{"compound": "interstitial O near the interface of amorphous Al2O3 on amorphous InGaZn4O7", "system": "4.4 Å into the amorphous Al2O3 from interface 1, bonded to 3 Al at charge +2, bonded to 4 Al at charge -2", "method": "r2SCAN", "remark": "one site in one model; the glass itself may hold the carrier; the defect moves or rebonds away from this site; the same calculation in HSE06 missed its lab check", "(0/-2) charge transition level above the a-InGaZn4O7 VBM [eV]": 0.60}
{"compound": "C_O with added H near the a-HfO2/a-InGaZn4O7 interface", "system": "0.2 Å into the amorphous HfO2 from interface 1", "method": "HSE06", "remark": "one site in one model; a metastable level; the glass itself may hold the carrier; its depth differs with its charge; this method missed its lab check", "(0/-1) charge transition level above the a-InGaZn4O7 VBM [eV]": 2.13}